C2H9N5O7 (P-1); r2SCAN+rVV10 shifted to the HSE06 gap; direct absorption edge (α = 1 μm⁻¹) 3.02 eV; theoretical absorption onset relative to the band gap 0.07 eV; direct absorption edge (α = 10 μm⁻¹) 3.13 eV; direct optical absorption coefficient α at λ = 589 nm 0.00 per μm; η_max of an ideal 0.5 μm thick solar cell (direct transitions only) 3.9 %
Ni10Ga3Al3 (Pm); r²SCAN; dNN(Ni–Ga) 2.38 angstrom; dNN(Ni–Al) 2.44 angstrom; nearest-neighbour Ni–Ni distance 2.48 angstrom
PdSc6Te2 (P-62m); r²SCAN; density of states at the Fermi energy including spin-orbit interaction 1.02 per eV per atom
LaCo2CmO6 (Pmc21); r2SCAN+U; local magnetic moment on Co 0.10 μ_B
CrPaS4Tl2 (P2/m); r²SCAN; plasma frequency ωp 1.60 eV; root mean square (RMS) electron velocity on the Fermi surface 2.99 ×10⁵ m/s; product of resistivity and mean free path 60.9 ×10⁻¹⁶ Ω m²; smallest principal plasma frequency 0.91 eV; plasma frequency along the direction where it is highest 2.30 eV; resistivity scaling figure of merit ρλ for the best axis 31.2 ×10⁻¹⁶ Ω m²
Al2Fe6Y3 (Im-3m); r²SCAN; dNN(Fe–Al) 2.55 angstrom; dNN(Y–Fe) 2.88 angstrom
UO(P2O7) (C2/m); r2SCAN+rVV10 shifted to the HSE06 gap; refractive index approximately perpendicular to (001) at a wavelength of 589 nm 1.82; principal refractive index at 589 nm (3° from a) 1.92; refractive index n along [010] at λ = 589 nm 1.97
PdPtSn (P63/mmc); r²SCAN; imaginary part of the interband dielectric function at 3 eV 11; imaginary part of the interband dielectric function at 5 eV 8.4
La8CoRuPd2 (P2/m); r²SCAN; mean atomic volume 32.7 Å³ per atom
MgRuZn (Imma); r²SCAN; formation energy per atom -0.13 eV per atom
Ag2CaF8Zn (P-1); r²SCAN; electric field gradient Vzz at Ag -16.3 ×10²¹ V/m²; η of the EFG at Ag 0.19; electric field gradient Vzz at Ca 4.19 ×10²¹ V/m²; η of the EFG at Ca 0.12; magnitude of the Ca quadrupole coupling constant 4.13 MHz; highest-frequency Ca NQR line 0.884 MHz
DyInNi (P-62m); r²SCAN; Dy 5d projected DOS at the Fermi level (states/eV per Dy atom) 1.05; Ni 3d projected DOS at the Fermi level (states/eV per Ni atom) 0.58; In 5s projected DOS at the Fermi level (states/eV per In atom) 0.030; In 5p projected DOS at the Fermi level (states/eV per In atom) 0.83
C7H6HgI2N2 (P21/c); HSE06; theoretical min. direct gap 3.37 eV; theoretical energy gap including spin-orbit interaction 3.19 eV; theoretical smallest direct gap including spin–orbit coupling (SOC) 3.21 eV
C19H11Cl2N3O2S (P-1); r2SCAN+rVV10; electric field gradient Vzz at S -18.5 ×10²¹ V/m²; η of the EFG at S 0.93; magnitude of the S quadrupole coupling constant 31.0 MHz; highest-frequency S NQR line 17.6 MHz
AsSiTe2Y4 (P2/m); r2SCAN+rVV10; absorption cross section per unit volume of a small sphere in water from 400 to 700 nm 13 μm²/μm³; absorption cross section per unit volume of a small sphere in water from 700 to 1350 nm 6.0 μm²/μm³
ordered Ba1.5Sr1.5Mg (Immm); r²SCAN; 44 component of the elastic stiffness tensor in Voigt notation 11.0 GPa; 55 component of the elastic stiffness tensor in Voigt notation 9.7 GPa; 66 component of the elastic stiffness tensor in Voigt notation 10.2 GPa